{"compound": "NaTaMoO6", "space_group": "P1", "method": "r2SCAN+U, at 0 K, by one route", "spontaneous polarisation [μC/cm²]": 59.4}